Simulation summary

[DFT (PBEsol)] AlN (wurtzite), Zn content 16.7% and Si content 16.7% of cation sites, (0001) growth plane, -1% biaxial strain, disorder represented by a single quasi-random Al32Zn8Si8N48 supercell (remark: not checked against measurements): stiffened longitudinal acoustic velocity along c = 10.23 km s⁻¹